## rhombohedral NaTlO2 [R-3m, #166], species: O2, start: crystal
PBE results
energy to give off O2: 2.72 eV per molecule
mass that the first step gives off as O2: 6.2 %